[RPBE on r²SCAN geometries] hexagonal titanium diboride (P6/mmm), Ru on the Ti site (Ru_Ti), rich limits set by the pure elements or spontaneous vacancies, ignoring other compounds (remark: not checked against measurements; may not be converged with the cell's size): solution energy of Ru under Ti-rich conditions, relative to bulk Ru = 3.75 eV, solution energy of Ru under B-rich conditions, relative to bulk Ru = 0.65 eV
[ωB97X-D3(BJ)] product-side complex on the gas-phase ligand-exchange pathway from MoOCl3 + AlI3 to MoOCl2I + AlClI2, doublet: net spin population on the first reactant fragment = 0.88
[harmonic transition-state theory on rev-vdW-DF2] the reaction Al(CH3)I* → Al(CH3)* + I* on Mo(110) (remark: this method missed its lab check on barriers; an adsorbate has partly split; a pose with a barely broken bond is lower; an earlier saddle may be higher): base-10 logarithm of the forward reaction rate constant in s⁻¹ at 200 °C = 12.9, base-10 logarithm of the forward reaction rate constant in s⁻¹ at 300 °C = 12.8, base-10 logarithm of the forward reaction rate constant in s⁻¹ at 400 °C = 12.8
[PBE0-D3(BJ)] the gas-phase reaction Zn(nBu)Cl → ZnCl + nBu: d(Zn-C) to the leaving ligand in the reactant = 1.927 Å, total Wiberg-Mayer bond order to the dissociating ligand = 0.65, relaxed force constant of the cleaved bond, before cleavage = 225 N/m, total Bader charge of the departing ligand in the reactant complex = -0.29 e, electronic bond dissociation energy without fragment relaxation = 327 kJ/mol
[r²SCAN+rVV10] ZrO2 in the polar orthorhombic Pca2_1 structure with Gd replacing 6.25% and Sc replacing 6.25% of the cations, charge-balanced by vacancies on 3.12% of the O sites, stress-free, one quasi-random Zr28Gd2Sc2O62 cell, uniform polarization reversal with oxygen crossing the cation planes, through Pbcm (remark: this method missed its lab check; a more distorted form of the stress-free polar phase is lower; real films switch at far lower fields): ideal coercive field from the steepest point of the switching energy profile, forward = 16.3 MV/cm, intrinsic Ec from the steepest slope of the path (backward) = 17.0 MV/cm
[r²SCAN with semicore states] amorphous InGaZnO4 (cooled at 3 K/ps), In atom (bonded to 6 O at 2.10 to 2.25 Å), defect-free, quenched sample 3 (remark: such values missed their lab check, which had only other elements; a learned potential made the glass): ¹¹⁵In quadrupole coupling C_Q (eQV_zz/h) = -213 MHz
[ωB97M-V//r²SCAN+rVV10] N adatom on amorphous HfO2 with 6.7 OH/nm², coverage 0.84 per nm² (remark: not checked against measurements; one small patch, and a learned potential made the glass; a bond of the surface opens): adsorption energy, negative when adsorption is favourable = -1.45 eV, adsorption energy E_ads, with ½ E(N2) as the adsorbate reference = 3.55 eV
[PBEsol on HSE06 geometries] 2H-aluminium nitride, interstitial N (N_i), charge +1, spin 1, about Cs symmetry, nucleus: Al with 4 N at 1.86 to 1.90 Å, 4.43 Å from the atom with the most spin, mean of 2 alike: ²⁷Al nuclear quadrupole coupling constant (NQCC) = -2.55 MHz, atomic spin population (Voronoi partitioning) = 0.004 electrons
[harmonic transition-state theory on RPBE//rev-vdW-DF2] reaction Al(CH3CH(CH2)CH3)(EtCp)* → Al(CH3CH(CH2)CH3)* + (EtCp)* on Al/Co-terminated CoAl(110): base-10 logarithm of the per-site reverse rate constant in s⁻¹ at 300 °C and unit coverages = 8.6
[r²SCAN + T-matrix and Boltzmann transport] wurtzite zinc monoxide, Zr on the Zn site (Zr_Zn), charge +2, no free-carrier scattering, 1e20 defects/cm³ (remark: this method missed its lab check on dopants that give free carriers; the defect's scattering is probably a little low; the change in the bonds probably reaches beyond the atoms calculated; the longest shear waves are probably too slow): mean phonon scattering rate at 0.5 THz due solely to defect-induced IFC changes = 1.4 ns⁻¹, mean phonon scattering rate at 1 THz due solely to defect-induced IFC changes = 20 ns⁻¹
[r²SCAN+rVV10 on rescaled rev-vdW-DF2 geometries] subsurface boron occupying an interstitial position in Ru(0001), 1.7 B atoms/nm², most stable site 2.15 to 4.3 Å deep (remark: the same calculation in rev-vdW-DF2 missed its lab check on pure metals): ΔE_abs for BH3(g) → B(abs) + 3/2 H2(g) (negative if exothermic) = 0.23 eV, E − E(B on surface) = 1.38 eV
[r²SCAN + transition-state theory with a kT/h prefactor] Si3≡C• dangling bond near the Al2O3/4H-SiC(0001) interface, 0.9 Å into the 4H-SiC from interface 2, the C face, (000-1), of 4H-SiC against Al2O3, total charge +1, reaction: among the atoms of C-H + H in a bond of the channel, a step that breaks C-Si, C-H and Al-H and forms C-H and C-Al (remark: one path at one site in one model; a more direct path may be much lower; the reactants have a lower arrangement; the same calculation in HSE06 missed its lab check): common logarithm of the forward rate coefficient in s⁻¹, with zero-point correction, at 125 °C = -5.1, common logarithm of the forward rate coefficient in s⁻¹, with zero-point correction, at 400 °C = 2.5
[scalar-relativistic r²SCAN] O + Ba system (two neutral atoms in free space), lowest electronic state found: energy gap between the two lowest electronic configurations found at 0.4 Å = 0.09 eV, energy gap between the two lowest electronic configurations found at 0.45 Å = 0.12 eV, energy gap between the two lowest electronic configurations found at 0.5 Å = 0.28 eV, energy gap between the two lowest electronic configurations found at 0.6 Å = 0.29 eV, energy gap between the two lowest electronic configurations found at 0.7 Å = 0.54 eV, energy gap between the two lowest electronic configurations found at 0.8 Å = 0.71 eV
[r²SCAN] Ni-site Ru in amorphous Ni50Ta50, mean over sites (remark: not checked against measurements; a learned potential made the glass; only 2 sites gave a value; sites were chosen for an easy hop of the host's atom): attractive interaction energy with a neighbouring Ni vacancy (negative if repulsive) = 0.24 eV, migration barrier into a neighboring Ni vacancy = 1.38 eV
[HSE06 (partly with r²SCAN force constants) + T-matrix] diamond cubic Si (Fd-3m), Te on Si's site, charge +2 (remark: not checked against measurements): resonance frequency for phonon scattering = 2.7 THz
[LAK on r²SCAN geometries] amorphous In-Ga oxide (In:Ga = 1:1), In atom (bonded to 5 O and 1 H; to 5 O without the defect; 1.98 Å from the defect) at interstitial H (charge -1; as H on metal; nearest metals Ga at 1.7 Å, In at 2.0 Å, Ga at 3.3 Å, In at 3.3 Å and In at 3.4 Å) (remark: such values missed their lab check, which had only other elements; a learned potential made the glass; usually not the lowest form at this charge): ¹¹⁵In quadrupole coupling C_Q (eQV_zz/h) = -210 MHz